Q: What does HSE06 give for a Ge atom occupying a Te lattice site in stannite Cu2CdSiTe4 (Ge doping level: 25%)?
A: The theoretical gap between filled and empty levels is 0.000 eV.

Q: What does HSE06 give for Bi substituting for Se in BaYAgSSe2 [Cmcm] (1 in 12)?
A: The theoretical gap between filled and empty levels is 0.000 eV, the net spin moment of the cell is 1 μB and the largest spin moment on one atom is 0.283 μB.

Task: estimate the HSE06 result for an Ir atom occupying an I lattice site in potassium difluorodioxoiodate [Pca21] (1/4 substitution).
Answer: theoretical gap between filled and empty levels 1.697 eV, net spin moment of the cell 2 μB and largest spin moment on one atom 0.783 μB

Q: What does r2SCAN give for an O atom occupying a Cl lattice site in Rb2AgCoCl6 [Fm-3m] (1/24 substitution) (remark: doubtful: the run may have ended in a false, metastable or unconverged electronic or spin state)?
A: The theoretical gap between filled and empty levels is 0.000 eV.

Q: What does PBEsol give for a neutral Zn-on-Ca antisite in SrCaZn2As3 [P-1] (28-atom cell)?
A: The theoretical gap between filled and empty levels is 0.153 eV and the theoretical widest gap near the Fermi level is 0.217 eV.

Q: What does r2SCAN+rVV10 give for a neutral Ga-on-Sb antisite (next to 4 Ga) in GaAlAsSb [P3m1] (36-atom cell)?
A: The theoretical gap between filled and empty levels is 0.000 eV.

Q: What does mBEEF give for O substituting for C in Ta3Al2C [P4132] (1 in 4)?
A: The theoretical gap between filled and empty levels is 0.000 eV.

Q: What does HSE06 give for Te substituting for As in In4PAsSb2 [P3m1] (1 in 4)?
A: The theoretical gap between filled and empty levels is 0.000 eV.

Q: What does PBEsol give for Ge substituting for N (next to 1 Al and 3 Ga) in Ga5AlN4P2 [P3] (1 in 12)?
A: The theoretical gap between filled and empty levels is 0.000 eV.

Task: estimate the rev-vdW-DF2 result for Zn substituting for Li in LiSrBi [P4/nmm] (1 in 8).
Answer: theoretical gap between filled and empty levels 0.000 eV

Q: What does HSE06 give for a neutral vacancy on the P sublattice in PdSi3P4 [I-42m] (32-atom simulation cell)?
A: The theoretical gap between filled and empty levels is 0.000 eV.

Q: What does GFN1-xTB (tight binding) give for neutral Sn on the Ge site (site 1 of 3) in Si6Ge5Sn [P-4m2] (24-atom simulation cell)?
A: The theoretical gap between filled and empty levels is 0.118 eV.

Task: estimate the LC-ωPBE result for Na substituting for Nb in wolframite-type ScNbO4 [P2/c] (1 in 4).
Answer: theoretical gap between filled and empty levels 6.279 eV, net spin moment of the cell 4 μB and largest spin moment on one atom 0.847 μB

Q: What does CAM-B3LYP give for a neutral vacancy on the Cd sublattice (site 5 of 7) in Cd7ZnSe5Te3 [P3m1] (48-atom simulation cell)?
A: The theoretical gap between filled and empty levels is 0.000 eV and the largest spin moment on one atom is 0.125 μB.

Q: What does HSE06 give for Hf substituting for Sc (site 4 of 4) in YSc4AlN6 [Pm] (1 in 16)?
A: The theoretical gap between filled and empty levels is 0.000 eV.

Task: estimate the r2SCAN-L result for TaNb7As3P5 [C2].
Answer: theoretical gap between filled and empty levels 0.000 eV